[r²SCAN] Sc2Pd5Si3 (Cmc2_1): cell volume per atom = 16 Å^3/atom
[r²SCAN] Sc3RhInGa2Ge2 (Amm2): cell volume per atom = 18 Å^3/atom
[r²SCAN] Rh2IrIn4 (R-3m): cell volume per atom = 18 Å^3/atom
[r²SCAN] Ba6Ag3N (P21/c): cell volume per atom = 39 Å^3/atom
[r²SCAN+rVV10] SrLa2Se3 (P-3m1): cell volume per atom = 29 Å^3/atom
[r²SCAN] CoFe2Se4 (C2/m): cell volume per atom = 20 Å^3/atom
[r²SCAN] TaIrAl2 (P4/mmm): cell volume per atom = 15 Å^3/atom
[r²SCAN+rVV10] Cs8H5F3 (R-3m): cell volume per atom = 29 Å^3/atom
[r²SCAN] PtBe5 (F-43m): cell volume per atom = 9 Å^3/atom
[r²SCAN] CuAg6Zn5 (Immm): cell volume per atom = 15 Å^3/atom
[r²SCAN+U] Ba4PuRu3O12 (R-3m): cell volume per atom = 15 Å^3/atom
[r²SCAN+rVV10] LaPdBi2 (P4/nmm): cell volume per atom = 27 Å^3/atom